Computed values

TlCdBr3 (space group Pnma, #62), (001) facet, film thickness 7.6 Å | GGA-PBEsol | valence band maximum below the vacuum level 6.35 eV
PbBiO2Cl (space group Cmcm, #63), (110) facet, film thickness 5.1 Å | HSE | valence band maximum below the vacuum level 5.99 eV
MgCd3Zn2S6, slab model of the (10-10) surface, film thickness ca. 12 Å, Miller–Bravais indices {11-20} in the underlying hexagonal lattice | WC | valence band maximum below the vacuum level 6.17 eV
CsVI3 (space group P6_3/mmc, #194), (10-10) facet, film thickness 6.9 Å | GGA-PBEsol (remark: not the ground state) | valence band maximum below the vacuum level 2.94 eV